First-principles data

1. m-ZrO2, Ti_Zr–F_O complex, charge -1, spin 1, on the O site with 3 Zr at a mean 2.09 Å, about C1 symmetry, nucleus: O with 3 Zr at 2.12 to 2.18 Å and 1 Ti at 2.27 Å, 2.27 Å from the atom with the most spin: r2SCAN on HSE06 geometries (remark: in a test radical the isotropic part was over 25% off the all-electron value) Fermi contact hyperfine coupling a_iso of ¹⁷O -0.70 MHz, anisotropic part b of the ¹⁷O hyperfine interaction (A∥ = a_iso + 2b) 1.06 MHz